## amorphous Si3N4 with 4.3×10¹⁴ cm⁻² NH2 and 4.3×10¹⁴ cm⁻² NH, reaction [C4H7O2]* + MoO2Cl2 → Cl* + [C4H7O2]MoO2Cl at a full inhibitor layer of butanoic acid (bound by nPrCOOH + NH2* → C4H7O2* + NH3; 4.3 per nm²), 1.16 nm² supercell, gas pressure 10 Pa
transition-state theory on rev-vdW-DF2//r2SCAN+rVV10 results
remark: not checked against measurements; a higher saddle may lie on the way; from a constrained structure, not a true saddle; its edge-sharing tetrahedra may be unusually reactive; one patch of a glass that a learned potential made; other bonds change too; the slab has a lower form; the true top may be higher; with estimated vibrations
log10 of the net rate per site in s⁻¹, ignoring competing reactions (250 °C): -24.5
log10 of the net rate per site in s⁻¹, ignoring competing reactions (400 °C): -19.1
log10 of the net rate per site in s⁻¹, ignoring competing reactions (550 °C): -15.7